Calculated properties

formula	case	method	remark	core-level Ir 4f7/2 binding energy (from the Fermi level, calibrated to one measured line) [eV]	core-level Ir 4f7/2 binding-energy shift (relative to the substrate's own line) [eV]
pristine Ir(111)	surface Ir atom (bonded to H and 9 Ir, and to Si of the adsorbate; 0.1 Å above the adsorbate-free surface's top heavy atom; one of 3 alike) beside reacted SiH3(NiPr2) (split into C6H14NSi (on Ir) and 3 × H (on Ir)), coverage 0.98 per nm²	PBEsol ΔSCF on r²SCAN+rVV10 geometries	its lab check passed, but had no case like this; other products may be lower	60.50	-0.31